DFT results

baddeleyite-type hafnium oxide, Sr_Hf–C_O, charge +2, on the O site with 3 Hf at 2.04 to 2.14 Å, atom: C with 2 O at 1.30 to 1.35 Å and 2 Hf at 2.38 to 2.58 Å, part of the defect / PBEsol ΔSCF on r2SCAN geometries (remark: such values missed their lab check; less sure, as charge may have moved towards the hole) / C 1s core-level binding energy shift relative to interstitial C in charge state +4 -3.51 eV
α-cristobalite SiO2(101) with 4.9 single silanols per nm², C atom (in a molecule with no bond to the surface; bonded to O and 2 C; one of 4 alike) of intact adsorbed Ni(acac)2, coverage 0.61 per nm² / r2SCAN ΔSCF on r2SCAN+rVV10 geometries (remark: not checked against measurements; less sure, as electrons probably drifted into a level that the hole pulls down) / core-level C 1s binding-energy shift (relative to C bonded to O and 2 C in gaseous Ni(acac)2) 0.64 eV / final-state (screening) part of the C 1s shift (relative to C bonded to O and 2 C in gaseous Ni(acac)2) -0.55 eV